DFT results

trigonal Sn2BiAuCu (#156)
functional: DFT-HSE06
remark: without LO-TO splitting
ω_max(Γ): 173 cm^-1